Calculated properties

Within r²SCAN+U, Mg30CrVO32 (P4/mmm) is found to have a formation energy from the elements of -2.97 eV/atom.
Within r2SCAN meta-GGA, Sc3MgIn4 (I4/mmm) is found to have a formation energy from the elements of -0.47 eV/atom.
platinum diselenide (PtSe2) (P-3m1) was studied in r2SCAN meta-GGA, where its formation energy from the elements equals -0.46 eV/atom.
AgIrF7 (Pnma) was studied in r²SCAN0, where its formation energy from the elements equals -1.59 eV/atom.
Fe2Ni9Sb (P4/mmm) was studied in r2SCAN meta-GGA, where its formation energy from the elements equals -0.10 eV/atom.
Mg2CdSe3 (Cmc21) was studied in r²SCANh, where its formation energy from the elements equals -1.28 eV/atom.
Within r2SCAN meta-GGA, Sc2TiO5 (Pnma) is found to have a formation energy from the elements of -3.58 eV/atom.
Zr2TiO6 (P42/mnm) was studied in r2SCAN meta-GGA, where its formation energy from the elements equals -3.54 eV/atom.
Fe4Al3 (I4/mmm) was studied in r2SCAN meta-GGA, where its formation energy from the elements equals -0.20 eV/atom.
Within r2SCAN meta-GGA, Hf2CuGa3 (Cm) is found to have a formation energy from the elements of -0.49 eV/atom.
When BaTiO3 (P4mm) is measured, the formation enthalpy is -1659.8 kJ/mol (298 K). BTO (BaTiO3) (Amm2) was studied in r2SCAN meta-GGA, where its formation energy from the elements equals -3.41 eV/atom.
Within r²SCAN+U, Sm2NiPtO6 (P21/c) is found to have a formation energy from the elements of -2.47 eV/atom.
Within r²SCAN+rVV10, Rb4BeP2 (R-3m) is found to have a formation energy from the elements of -0.48 eV/atom.
Within r²SCANh, zircon-type scandium vanadate (I41/amd) is found to have a formation energy from the elements of -3.16 eV/atom.
TiPd5Si (P4/mmm) was studied in r2SCAN meta-GGA, where its formation energy from the elements equals -0.69 eV/atom.
IrSb2 (P-1) was studied in r²SCAN+D4, where its formation energy from the elements equals -0.17 eV/atom.